Computed values

According to r2SCAN, rhombohedral GeB2O4 in R-3 has a magnetic moment of 0.00 μB per atom.